Simulation summary

Calculations on isolated Nb(ads) at step B (triangular microfacet) of Cu(111) with transition-state theory on RPBE with r²SCAN+rVV10's prefactor (remark: the same calculation in r2SCAN+rVV10 missed its lab check on barriers; the adatom is metastable, as it's lower once it enters or rearranges the surface; functionals disagree on its spin; the prefactor is assumed, and may be tenfold off; only a scale, as the barrier is under 3 kT) yield an exchange rate per path for step descent at 25 °C of 1e+12 s⁻¹, an exchange rate per path for step descent at 100 °C of 1.1e+12 s⁻¹, an exchange rate per path for step descent at 250 °C of 1.1e+12 s⁻¹ and an exchange rate per path for step descent at 400 °C of 1.2e+12 s⁻¹. With transition-state theory on RPBE with PBEsol's prefactor, we obtain for isolated Pt(ads) at step B (triangular microfacet) of Pd(111) (remark: the same calculation in r2SCAN+rVV10 missed its lab check on barriers; the adatom is metastable, as it's lower once it enters or rearranges the surface; the slab's magnetism may be an artefact; the prefactor is assumed, and may be tenfold off) an exchange rate per path for step descent at 25 °C of 8e+08 s⁻¹, an exchange rate per path for step descent at 100 °C of 3.7e+09 s⁻¹, an exchange rate per path for step descent at 250 °C of 2.2e+10 s⁻¹ and an exchange rate per path for step descent at 400 °C of 5.7e+10 s⁻¹. With transition-state theory on PBEsol, we obtain for a single Pd adatom at a close-packed step of Rh(100) (remark: the same calculation in r2SCAN+rVV10 missed its lab check on barriers; the prefactor is assumed, and may be tenfold off) an exchange rate per path for step descent at 25 °C of 6.8e-13 s⁻¹, an exchange rate per path for step descent at 100 °C of 6.1e-08 s⁻¹, an exchange rate per path for step descent at 250 °C of 0.027 s⁻¹ and an exchange rate per path for step descent at 400 °C of 36 s⁻¹. Calculations on a single Mo adatom at a type-A step edge (square microfacet) of Ag(111) with transition-state theory on PBEsol with r²SCAN+rVV10's prefactor (remark: the same calculation in r2SCAN+rVV10 missed its lab check on barriers; the adatom is metastable, as it's lower once it enters or rearranges the surface; the prefactor is assumed, and may be tenfold off) yield an exchange rate per path for step descent at 25 °C of 3.1e+08 s⁻¹, an exchange rate per path for step descent at 100 °C of 1.6e+09 s⁻¹, an exchange rate per path for step descent at 250 °C of 1.1e+10 s⁻¹ and an exchange rate per path for step descent at 400 °C of 3e+10 s⁻¹. With transition-state theory on r²SCAN+rVV10, we obtain for a single Ag adatom at a type-A step edge (square microfacet) of Zn(0001) (remark: this method missed its lab check on barriers; the prefactor is assumed, and may be tenfold off; only a scale, as the barrier is under 3 kT) an exchange rate per path for step descent at 25 °C of 5e+11 s⁻¹, an exchange rate per path for step descent at 100 °C of 6.1e+11 s⁻¹, an exchange rate per path for step descent at 250 °C of 7.6e+11 s⁻¹ and an exchange rate per path for step descent at 400 °C of 8.6e+11 s⁻¹. With transition-state theory on RPBE with r²SCAN+rVV10's prefactor, we obtain for a single Rh adatom at a close-packed step on vicinal Au(100) (remark: the same calculation in r2SCAN+rVV10 missed its lab check on barriers; the adatom is metastable, as it's lower once it enters or rearranges the surface; functionals disagree on its spin; the prefactor is assumed, and may be tenfold off) an exchange rate per path for step descent at 25 °C of 5.8e+07 s⁻¹, an exchange rate per path for step descent at 100 °C of 5.4e+08 s⁻¹, an exchange rate per path for step descent at 250 °C of 7e+09 s⁻¹ and an exchange rate per path for step descent at 400 °C of 2.9e+10 s⁻¹.